{"formula": "body-centered cubic Mo(211) covered by a thin melt-quenched TaN overlayer", "case": "layer with 44 atoms nm⁻², mean of 2 structures, cell cross-section 146 Å²", "xc": "r²SCAN + Boltzmann transport", "remark": "this method missed its lab check; a learned potential made the layer", "fraction of drift momentum lost in surface scattering, 1 - p (0 if specular)": 0.763, "one surface's contribution to (ρ − ρ_0)d in a thick film, averaged over all current directions [μΩ cm nm]": 8.75, "(ρ − ρ_bulk)·d per surface of a thick film, current parallel to [11̄1̄] [μΩ cm nm]": 7.91, "(ρ − ρ_bulk)·d per surface of a thick film, current parallel to [011̄] [μΩ cm nm]": 9.59}
{"formula": "Al-terminated CsCl-type NiAl(100) with one adsorbed Ta atom per cell", "case": "131 Å² surface cell", "xc": "r²SCAN + Boltzmann transport", "remark": "this method missed its lab check on pure metals", "fraction of drift momentum lost in surface scattering, 1 - p (0 if specular)": 0.375, "excess resistivity × film thickness per surface, thick-film limit [μΩ cm nm]": 4.27, "σ_diff per defect [Å²]": 46.3, "defect-induced increase in the resistivity-thickness product, scaled to a defect density of 1 nm⁻² [μΩ cm nm]": 5.27}
{"formula": "fcc Cu(221) slab with a clean, flat surface", "case": "single primitive cell in the surface plane, no lateral supercell", "xc": "r²SCAN + Boltzmann transport", "remark": "this method missed its lab check", "fraction of drift momentum lost in surface scattering, 1 - p (0 if specular)": 0.322, "one surface's contribution to (ρ − ρ_0)d in a thick film, averaged over all current directions [μΩ cm nm]": 3.95, "(ρ − ρ_bulk)·d per surface of a thick film, current parallel to [11̄0] [μΩ cm nm]": 1.69, "(ρ − ρ_bulk)·d per surface of a thick film, current parallel to [114̄] [μΩ cm nm]": 6.22, "degree of diffuse electron scattering 1 - p without relaxation (0 when purely specular)": 0.320, "dρ/d(1/t) per surface in the thick-film limit for specularity parameter p = 0 [μΩ cm nm]": 12.28}
{"formula": "fcc Rh(111) surface with one Cl adatom per surface cell", "case": "surface cell area 100 Å²", "xc": "LAK + Boltzmann transport", "remark": "the same calculation in r2SCAN missed its lab check", "fraction of drift momentum lost in surface scattering, 1 - p (0 if specular)": 0.779, "excess resistivity × film thickness per surface, thick-film limit [μΩ cm nm]": 4.03, "σ_diff per defect [Å²]": 12.5, "defect-induced increase in the resistivity-thickness product, scaled to a defect density of 1 nm⁻² [μΩ cm nm]": 0.65}
{"formula": "Al-terminated θ-CuAl2(001) with a flat, clean surface", "case": "single primitive cell in the surface plane, no lateral supercell", "xc": "r²SCAN + Boltzmann transport", "remark": "this method missed its lab check on pure metals", "fraction of drift momentum lost in surface scattering, 1 - p (0 if specular)": 0.180, "excess resistivity × film thickness per surface, thick-film limit [μΩ cm nm]": 3.58, "degree of diffuse electron scattering 1 - p without relaxation (0 when purely specular)": 0.180, "dρ/d(1/t) per surface in the thick-film limit for specularity parameter p = 0 [μΩ cm nm]": 19.90}
{"formula": "pristine, atomically flat bcc W(100)", "case": "surface cell area 161 Å²", "xc": "r²SCAN + Boltzmann transport", "remark": "this method missed its lab check; the bare face reconstructs in this cell", "fraction of drift momentum lost in surface scattering, 1 - p (0 if specular)": 0.427, "excess resistivity × film thickness per surface, thick-film limit [μΩ cm nm]": 8.30, "degree of diffuse electron scattering 1 - p without relaxation (0 when purely specular)": 0.606, "dρ/d(1/t) per surface in the thick-film limit for specularity parameter p = 0 [μΩ cm nm]": 19.45}
{"formula": "bcc Mo(110) under a thin melt-quenched Si3N4 layer", "case": "layer of 50 atoms per nm², mean of 2 samples, 112 Å² surface cell", "xc": "LAK + Boltzmann transport", "remark": "the same calculation in r2SCAN missed its lab check; a learned potential made the layer", "fraction of drift momentum lost in surface scattering, 1 - p (0 if specular)": 0.734, "one surface's contribution to (ρ − ρ_0)d in a thick film, averaged over all current directions [μΩ cm nm]": 7.99, "(ρ − ρ_bulk)·d per surface of a thick film, current parallel to [001] [μΩ cm nm]": 9.70, "(ρ − ρ_bulk)·d per surface of a thick film, current parallel to [11̄0] [μΩ cm nm]": 6.28}
{"formula": "Si-terminated C11b WSi2(001) with a flat, clean surface", "case": "cut with its top layer 1.32 Å above the next (Si) layer, primitive surface cell", "xc": "PBEsol + Boltzmann transport", "remark": "the same calculation in r2SCAN missed its lab check on pure metals", "fraction of drift momentum lost in surface scattering, 1 - p (0 if specular)": 0.007, "excess resistivity × film thickness per surface, thick-film limit [μΩ cm nm]": 0.37, "degree of diffuse electron scattering 1 - p without relaxation (0 when purely specular)": 0.007, "dρ/d(1/t) per surface in the thick-film limit for specularity parameter p = 0 [μΩ cm nm]": 53.19}
{"formula": "CsCl-type IrAl(110) with one surface Al vacancy per cell", "case": "surface cell area 101 Å²", "xc": "r²SCAN + Boltzmann transport", "remark": "this method missed its lab check on pure metals; a wider cell would probably scatter more", "fraction of drift momentum lost in surface scattering, 1 - p (0 if specular)": 0.362, "one surface's contribution to (ρ − ρ_0)d in a thick film, averaged over all current directions [μΩ cm nm]": 15.71, "(ρ − ρ_bulk)·d per surface of a thick film, current parallel to [001] [μΩ cm nm]": 9.42, "(ρ − ρ_bulk)·d per surface of a thick film, current parallel to [11̄0] [μΩ cm nm]": 21.80, "σ_diff per defect [Å²]": 11.5, "defect-induced increase in the resistivity-thickness product, scaled to a defect density of 1 nm⁻² [μΩ cm nm]": 5.01}
{"formula": "face-centered cubic Ir(100) with a 0.75 ML homoepitaxial adlayer of randomly occupied lattice sites", "case": "mean of 2 realizations, slab cross-section 118 Å²", "xc": "LAK + Boltzmann transport", "remark": "the same calculation in r2SCAN missed its lab check", "fraction of drift momentum lost in surface scattering, 1 - p (0 if specular)": 0.813, "excess resistivity × film thickness per surface, thick-film limit [μΩ cm nm]": 6.10}
{"formula": "hcp Ru(0001) with 7.9 C atoms per nm², deposited at random and annealed", "case": "mean of 2 samples, 101 Å² surface cell", "xc": "PBEsol + Boltzmann transport", "remark": "the same calculation in r2SCAN missed its lab check", "fraction of drift momentum lost in surface scattering, 1 - p (0 if specular)": 0.812, "excess resistivity × film thickness per surface, thick-film limit [μΩ cm nm]": 5.84}
{"formula": "D022 Al3Ta(112) with a flat, clean surface", "case": "single primitive cell in the surface plane, no lateral supercell", "xc": "LAK + Boltzmann transport", "remark": "the same calculation in r2SCAN missed its lab check on pure metals", "fraction of drift momentum lost in surface scattering, 1 - p (0 if specular)": 0.650, "one surface's contribution to (ρ − ρ_0)d in a thick film, averaged over all current directions [μΩ cm nm]": 68.86, "(ρ − ρ_bulk)·d per surface of a thick film, current parallel to [111̄] [μΩ cm nm]": 87.54, "(ρ − ρ_bulk)·d per surface of a thick film, current parallel to [11̄0] [μΩ cm nm]": 50.25, "degree of diffuse electron scattering 1 - p without relaxation (0 when purely specular)": 0.647, "dρ/d(1/t) per surface in the thick-film limit for specularity parameter p = 0 [μΩ cm nm]": 105.99}
{"formula": "L12 Al3Li(111) under a thin melt-quenched SiO2 layer", "case": "layer with 38 atoms nm⁻², mean of 2 structures, cell cross-section 111 Å²", "xc": "LAK + Boltzmann transport", "remark": "the same calculation in r2SCAN missed its lab check on pure metals; a learned potential made the layer", "fraction of drift momentum lost in surface scattering, 1 - p (0 if specular)": 0.907, "excess resistivity × film thickness per surface, thick-film limit [μΩ cm nm]": 13.38}
{"formula": "fcc-Ag(111) with post-deposition-annealed O, 4.3 atoms/nm² placed at random", "case": "mean of 2 realizations, slab cross-section 117 Å²", "xc": "LAK + Boltzmann transport", "remark": "the same calculation in r2SCAN missed its lab check; some of the deposited atoms didn't stay", "fraction of drift momentum lost in surface scattering, 1 - p (0 if specular)": 0.684, "excess resistivity × film thickness per surface, thick-film limit [μΩ cm nm]": 10.60}
{"formula": "O/NiSi₂(111) (fluorite, Si-terminated, 4.0 O atoms/nm², random deposition + anneal)", "case": "2 samples averaged, outermost atomic plane 0.78 Å from the next (Ni) plane at cleavage, simulation cell area 151 Å²", "xc": "r²SCAN + Boltzmann transport", "remark": "this method missed its lab check on pure metals", "fraction of drift momentum lost in surface scattering, 1 - p (0 if specular)": 0.722, "excess resistivity × film thickness per surface, thick-film limit [μΩ cm nm]": 21.91}
{"formula": "single S atom adsorbed on the bcc Mo(211) surface in each periodic cell", "case": "surface cell area 146 Å²", "xc": "PBEsol + Boltzmann transport", "remark": "the same calculation in r2SCAN missed its lab check", "fraction of drift momentum lost in surface scattering, 1 - p (0 if specular)": 0.568, "one surface's contribution to (ρ − ρ_0)d in a thick film, averaged over all current directions [μΩ cm nm]": 6.33, "(ρ − ρ_bulk)·d per surface of a thick film, current parallel to [11̄1̄] [μΩ cm nm]": 5.49, "(ρ − ρ_bulk)·d per surface of a thick film, current parallel to [011̄] [μΩ cm nm]": 7.16, "σ_diff per defect [Å²]": 20.6, "defect-induced increase in the resistivity-thickness product, scaled to a defect density of 1 nm⁻² [μΩ cm nm]": 2.29}
{"formula": "D019 Al3Y(0001) with one adsorbed N atom per cell", "case": "137 Å² surface cell", "xc": "LAK + Boltzmann transport", "remark": "the same calculation in r2SCAN missed its lab check on pure metals; includes a change of the whole surface's reconstruction", "fraction of drift momentum lost in surface scattering, 1 - p (0 if specular)": 0.667, "excess resistivity × film thickness per surface, thick-film limit [μΩ cm nm]": 38.24, "σ_diff per defect [Å²]": 48.1, "defect-induced increase in the resistivity-thickness product, scaled to a defect density of 1 nm⁻² [μΩ cm nm]": 27.56}
{"formula": "CsCl-type RuAl(110) under a thin melt-quenched SiO2 layer deposited with about 4 extra O atoms per nm²", "case": "layer with 43 atoms nm⁻², mean of 2 structures, cell cross-section 101 Å²", "xc": "PBEsol + Boltzmann transport", "remark": "the same calculation in r2SCAN missed its lab check on pure metals; a learned potential made the layer", "fraction of drift momentum lost in surface scattering, 1 - p (0 if specular)": 0.725, "one surface's contribution to (ρ − ρ_0)d in a thick film, averaged over all current directions [μΩ cm nm]": 7.88, "(ρ − ρ_bulk)·d per surface of a thick film, current parallel to [001] [μΩ cm nm]": 4.10, "(ρ − ρ_bulk)·d per surface of a thick film, current parallel to [11̄0] [μΩ cm nm]": 11.67}
{"formula": "D022 Al3Ti(112) with one adsorbed C atom per cell", "case": "110 Å² surface cell", "xc": "PBEsol + Boltzmann transport", "remark": "the same calculation in r2SCAN missed its lab check on pure metals", "fraction of drift momentum lost in surface scattering, 1 - p (0 if specular)": 0.910, "one surface's contribution to (ρ − ρ_0)d in a thick film, averaged over all current directions [μΩ cm nm]": 22.96, "(ρ − ρ_bulk)·d per surface of a thick film, current parallel to [111̄] [μΩ cm nm]": 28.17, "(ρ − ρ_bulk)·d per surface of a thick film, current parallel to [11̄0] [μΩ cm nm]": 17.74, "σ_diff per defect [Å²]": 21.6, "defect-induced increase in the resistivity-thickness product, scaled to a defect density of 1 nm⁻² [μΩ cm nm]": 5.44}
{"formula": "C54 TiSi2(001) with 3.8 Cl atoms per nm², deposited at random and annealed", "case": "mean of 2 samples, 157 Å² surface cell, with a the shortest axis and c the longest", "xc": "PBEsol + Boltzmann transport", "remark": "the same calculation in r2SCAN missed its lab check on pure metals; the bare face reconstructs in this cell; the samples are probably one ordered structure", "fraction of drift momentum lost in surface scattering, 1 - p (0 if specular)": 0.323, "one surface's contribution to (ρ − ρ_0)d in a thick film, averaged over all current directions [μΩ cm nm]": 5.33, "(ρ − ρ_bulk)·d per surface of a thick film, current parallel to [100] [μΩ cm nm]": 4.98, "(ρ − ρ_bulk)·d per surface of a thick film, current parallel to [010] [μΩ cm nm]": 5.68}
{"formula": "Al-terminated C15 Al2Ca(111) with a flat, clean surface", "case": "terminated with the top layer 1.73 Å above the next ((Ca)) layer, (1×1) surface cell", "xc": "LAK + Boltzmann transport", "remark": "the same calculation in r2SCAN missed its lab check on pure metals", "fraction of drift momentum lost in surface scattering, 1 - p (0 if specular)": 0.490, "excess resistivity × film thickness per surface, thick-film limit [μΩ cm nm]": 8.76, "degree of diffuse electron scattering 1 - p without relaxation (0 when purely specular)": 0.496, "dρ/d(1/t) per surface in the thick-film limit for specularity parameter p = 0 [μΩ cm nm]": 17.86}
{"formula": "Si-terminated fluorite CoSi2(111) under a thin melt-quenched Ru layer", "case": "overlayer: 30 atoms/nm², samples averaged: 2, as-cut height of top layer over next (Co) layer: 0.77 Å, surface cell: 147 Å²", "xc": "r²SCAN + Boltzmann transport", "remark": "this method missed its lab check on pure metals; a learned potential made the layer; so thin a layer can crystallize, which makes the result depend on the cell", "fraction of drift momentum lost in surface scattering, 1 - p (0 if specular)": 0.699, "excess resistivity × film thickness per surface, thick-film limit [μΩ cm nm]": 13.19}
{"formula": "CsCl-type RhAl(110) carrying a lone O adsorbate in every surface cell", "case": "surface cell area 100 Å²", "xc": "PBEsol + Boltzmann transport", "remark": "the same calculation in r2SCAN missed its lab check on pure metals; a wider cell would probably scatter more", "fraction of drift momentum lost in surface scattering, 1 - p (0 if specular)": 0.318, "one surface's contribution to (ρ − ρ_0)d in a thick film, averaged over all current directions [μΩ cm nm]": 8.80, "(ρ − ρ_bulk)·d per surface of a thick film, current parallel to [001] [μΩ cm nm]": 10.24, "(ρ − ρ_bulk)·d per surface of a thick film, current parallel to [11̄0] [μΩ cm nm]": 7.33, "σ_diff per defect [Å²]": 21.6, "defect-induced increase in the resistivity-thickness product, scaled to a defect density of 1 nm⁻² [μΩ cm nm]": 5.99}
{"formula": "flat (110) face of ScAl in the CsCl structure, with no adatoms or overlayer", "case": "surface cell area 128 Å²", "xc": "LAK + Boltzmann transport", "remark": "the same calculation in r2SCAN missed its lab check on pure metals; the bare face reconstructs in this cell", "fraction of drift momentum lost in surface scattering, 1 - p (0 if specular)": 0.039, "one surface's contribution to (ρ − ρ_0)d in a thick film, averaged over all current directions [μΩ cm nm]": 1.50, "(ρ − ρ_bulk)·d per surface of a thick film, current parallel to [001] [μΩ cm nm]": 0.57, "(ρ − ρ_bulk)·d per surface of a thick film, current parallel to [11̄0] [μΩ cm nm]": 2.41, "degree of diffuse electron scattering 1 - p without relaxation (0 when purely specular)": 0.029, "dρ/d(1/t) per surface in the thick-film limit for specularity parameter p = 0 [μΩ cm nm]": 38.45}
{"formula": "clean, flat (0001) facet of R3̄m-structured CaSi₂ with Si termination", "case": "terminated with the top layer 0.95 Å above the next ((Si)) layer, (1×1) surface cell", "xc": "r²SCAN + Boltzmann transport", "remark": "this method missed its lab check on pure metals", "fraction of drift momentum lost in surface scattering, 1 - p (0 if specular)": 0.096, "excess resistivity × film thickness per surface, thick-film limit [μΩ cm nm]": 3.24, "degree of diffuse electron scattering 1 - p without relaxation (0 when purely specular)": 0.096, "dρ/d(1/t) per surface in the thick-film limit for specularity parameter p = 0 [μΩ cm nm]": 33.85}
{"formula": "Pmmn Cu3Al(100) under a thin melt-quenched SiO2 layer", "case": "layer of 39 atoms per nm², mean of 2 samples, 92 Å² surface cell, with the a axis shorter than b", "xc": "r²SCAN + Boltzmann transport", "remark": "this method missed its lab check on pure metals; a learned potential made the layer", "fraction of drift momentum lost in surface scattering, 1 - p (0 if specular)": 0.521, "one surface's contribution to (ρ − ρ_0)d in a thick film, averaged over all current directions [μΩ cm nm]": 8.71, "(ρ − ρ_bulk)·d per surface of a thick film, current parallel to [001] [μΩ cm nm]": 8.17, "(ρ − ρ_bulk)·d per surface of a thick film, current parallel to [010] [μΩ cm nm]": 9.25}
{"formula": "MnP-type PtSi(010) carrying a lone H adsorbate in every surface cell", "case": "surface cell area 134 Å²", "xc": "PBEsol with spin–orbit coupling + Boltzmann transport", "remark": "the same calculation in r2SCAN missed its lab check on pure metals", "fraction of drift momentum lost in surface scattering, 1 - p (0 if specular)": 0.566, "one surface's contribution to (ρ − ρ_0)d in a thick film, averaged over all current directions [μΩ cm nm]": 15.70, "(ρ − ρ_bulk)·d per surface of a thick film, current parallel to [100] [μΩ cm nm]": 16.40, "(ρ − ρ_bulk)·d per surface of a thick film, current parallel to [001] [μΩ cm nm]": 14.88, "σ_diff per defect [Å²]": 33.5, "defect-induced increase in the resistivity-thickness product, scaled to a defect density of 1 nm⁻² [μΩ cm nm]": 9.30}
{"formula": "P21/m AuAl(010) with 8.1 O atoms per nm², deposited at random and annealed", "case": "mean of 2 samples, 160 Å² surface cell, cell with β = 92°", "xc": "PBEsol with spin–orbit coupling + Boltzmann transport", "remark": "the same calculation in r2SCAN missed its lab check on pure metals; a wider cell would probably scatter more", "fraction of drift momentum lost in surface scattering, 1 - p (0 if specular)": 0.690, "one surface's contribution to (ρ − ρ_0)d in a thick film, averaged over all current directions [μΩ cm nm]": 14.46, "(ρ − ρ_bulk)·d per surface of a thick film, current parallel to [100] [μΩ cm nm]": 18.85, "added resistivity times thickness per surface of a thick film (current perpendicular to [100]) [μΩ cm nm]": 10.08}
{"formula": "atomically smooth, adsorbate-free Si-terminated NiSi(011) with the MnP structure", "case": "terminated with the top layer 0.78 Å above the next ((Ni)) layer, (1×1) surface cell", "xc": "LAK + Boltzmann transport", "remark": "the same calculation in r2SCAN missed its lab check on pure metals", "fraction of drift momentum lost in surface scattering, 1 - p (0 if specular)": 0.890, "one surface's contribution to (ρ − ρ_0)d in a thick film, averaged over all current directions [μΩ cm nm]": 20.10, "(ρ − ρ_bulk)·d per surface of a thick film, current parallel to [100] [μΩ cm nm]": 11.36, "(ρ − ρ_bulk)·d per surface of a thick film, current parallel to [011̄] [μΩ cm nm]": 28.77, "degree of diffuse electron scattering 1 - p without relaxation (0 when purely specular)": 0.888, "dρ/d(1/t) per surface in the thick-film limit for specularity parameter p = 0 [μΩ cm nm]": 22.57}
{"formula": "I4/mmm Pt2Si(112) under a thin melt-quenched SiO2 layer", "case": "layer with 40 atoms nm⁻², mean of 2 structures, cell cross-section 137 Å²", "xc": "r²SCAN + Boltzmann transport", "remark": "this method missed its lab check on pure metals; a learned potential made the layer", "fraction of drift momentum lost in surface scattering, 1 - p (0 if specular)": 0.889, "one surface's contribution to (ρ − ρ_0)d in a thick film, averaged over all current directions [μΩ cm nm]": 26.66, "(ρ − ρ_bulk)·d per surface of a thick film, current parallel to [111̄] [μΩ cm nm]": 23.44, "(ρ − ρ_bulk)·d per surface of a thick film, current parallel to [11̄0] [μΩ cm nm]": 29.82}
{"formula": "CsCl-type RhAl(110) under a thin melt-quenched SiO2 layer deposited with about 4 extra O atoms per nm²", "case": "layer with 43 atoms nm⁻², mean of 2 structures, cell cross-section 100 Å²", "xc": "LAK + Boltzmann transport", "remark": "the same calculation in r2SCAN missed its lab check on pure metals; a learned potential made the layer; a wider cell would probably scatter more", "fraction of drift momentum lost in surface scattering, 1 - p (0 if specular)": 0.293, "one surface's contribution to (ρ − ρ_0)d in a thick film, averaged over all current directions [μΩ cm nm]": 8.57, "(ρ − ρ_bulk)·d per surface of a thick film, current parallel to [001] [μΩ cm nm]": 9.42, "(ρ − ρ_bulk)·d per surface of a thick film, current parallel to [11̄0] [μΩ cm nm]": 7.88}
{"formula": "L12 Al3Zr(111) with one adsorbed O atom per cell", "case": "116 Å² surface cell", "xc": "PBEsol + Boltzmann transport", "remark": "the same calculation in r2SCAN missed its lab check on pure metals; a wider cell would probably scatter more", "fraction of drift momentum lost in surface scattering, 1 - p (0 if specular)": 0.552, "excess resistivity × film thickness per surface, thick-film limit [μΩ cm nm]": 9.52, "σ_diff per defect [Å²]": 4.5, "defect-induced increase in the resistivity-thickness product, scaled to a defect density of 1 nm⁻² [μΩ cm nm]": 0.77}